According to r²SCAN, NiPd4Pt8Al (R-3m) has a bulk modulus K of 229 GPa.

At the r²SCAN level, AlV2O4 (R3m) shows a Wulff shape flatness of 1.

According to r²SCAN, CaTi2O5 (Cmcm) has a mass per unit volume of 3.56 g/cm3, an energy relative to the most stable decomposition products of 74 meV/atom and a cohesive energy Ec of 6.54 eV/atom.

According to the study of doping limits (r2SCAN+rVV10, against HSE06's band edges), In2SeS2 (P-3m1) has a p-type doping limit relative to the valence band maximum of 0.56 eV and an n-type dopability limit below the conduction-band minimum (CBM) of -0.53 eV.

At the r2SCAN+rVV10 level, BiTcO5 (P-1) shows a bulk modulus K of 34 GPa.

At the r²SCAN level, ZnGa11N12H (P31m) (without spin polarization) shows a cell volume per atom of 11.2 Å^3/atom.

According to PBEsol, B-Ta2O5 (C2/c) has a total magnetic moment per atom of 0.00 Bohr magnetons per atom.

At the r²SCAN level, Ba6MgPd2W3O18 (I4/mmm) shows an enthalpy of formation of -2.59 eV/atom.

According to r²SCAN, V3Mo2Re4N8(010) surface (Pmn21) has a γ_surf of 2.38 J m⁻².

At the HSE06 level, Sr2CaHgMo4O16 (P-4) shows a calculated E_gap with SO coupling of 3.47 eV.

According to r²SCAN, Hf3AlC2 (P-3m1) has a total magnetic moment per atom of 0.00 Bohr magnetons per atom.

According to r2SCAN+rVV10, SnV2Br6 (P-1) has a mean specific surface energy of the Wulff polyhedron of 0.22 J m⁻², a fractional area of the dominant set of symmetry-equivalent faces on the Wulff polyhedron of 42 %, a Wulff shape flatness of 1.73, a Wulff shape elongation of 1.82 and a formation energy of a 5 nm nanoparticle of -0.990 eV/atom.

According to r2SCAN+rVV10, Na2Ho2SnGe3Te8 (Pm) has a bulk modulus K of 29 GPa.

According to r²SCAN, Ba2MgZnAs2F2 (P-4m2) has a r2SCAN-calculated ε_inf of 6.19.

At the HSE06 level, KAl3Si2F18 (P-3m1) shows a calculated VBM–CBM gap of 9.41 eV.

At the r2SCAN+rVV10 level, CaPbS2 (P4/mmm) shows a shear modulus μ of 35 GPa and a Young's modulus (Y) of 89 GPa.

At the r²SCAN level, Mo3CP(130) surface (Cmcm) shows a γ_surf of 1.07 J m⁻².

According to r²SCAN, hexagonal molybdenum monophosphide has a shear modulus μ of 146 GPa and a Young's modulus (Y) of 362 GPa.

At the r²SCAN level, LiPt5Cu3 (P-31m) shows a cell volume per atom of 13.8 Å^3/atom.

According to r²SCAN, NaAu(SO4)2 (P21/c) has a total magnetic moment per atom of 0.00 Bohr magnetons per atom.

At the HSE06 level, GeSi9 (I-4) shows a calculated minimum vertical gap between the valence and conduction bands of 1.23 eV and a calculated E_gap with SO coupling of 1.09 eV.

At the r²SCAN level, TaReO6(001) surface (Cmme) shows an E_vac − E_VBM of 7.08 eV.

According to G0W0 from r2SCAN (with r2SCAN's spin-orbit coupling added), beta-antimony dioxide has a calculated G0W0+SOC direct band gap of 4.29 eV and a calculated offset of the smallest direct gap above the band gap in G0W0 with SOC of 0.09 eV.

At the the study of doping limits (r2SCAN, against HSE06's band edges) level, La3Si6N11 (P4bm) shows a p-type doping limit relative to the valence band maximum of 1.01 eV and an n-type dopability limit below the conduction-band minimum (CBM) of 0.64 eV.

At the optB86b-vdW level, PbBi2O4 (Pcc2) shows an enthalpy of formation of -1.26 eV/atom.

At the PBEsol level, Ti3BN(130) surface (Cmcm) shows a γ_surf of 2.38 J m⁻².

According to PBEsol, Ta11Ru6Hg2 (I4/mmm) has an enthalpy of formation of -0.23 eV/atom.

At the r²SCAN level, Pd4AgHg3(112) surface (P4/mmm) (slab: large) shows a ΔE_H* (r2SCAN) of -0.39 eV, a ΔE_S* (r2SCAN) of -0.64 eV and an E_ads(H) − E_ads(S) (r2SCAN) of 0.25 eV.

According to r²SCAN, IrBiSb (P21/c) has a calculated VBM–CBM gap of 0.07 eV.

According to r²SCAN, Ba6ZnSnO2(010) surface (Pmma) (remark: on the Ba side of (010), N next to Ba, H to Ba and O) has an energy barrier for NH3 dissociation from the molecularly adsorbed state (r²SCAN) of 0.35 eV and a NH3 dissociation TS energy (r2SCAN) of -0.23 eV.

According to r²SCAN, MnFe4Hg (Cmcm) has an enthalpy of formation of 0.03 eV/atom.

At the r²SCAN level, Ni2VPb (Pmmn) shows a cell volume per atom of 16.6 Å^3/atom.